We ran HSE06 on boron replacing aluminum (B_Al) in InAlP2 in P-4m2 and found that its only stable charge state q is 0.00 e.
We ran DD-RSH-CAM on interstitial Na in Mg3CdTe4 in P-43m (an ordered alloy) (remark: the carriers may be the host's own; a lower state may be missing; a further charge may be stable; this method missed its lab check) and found that its only stable charge state q is 1 e.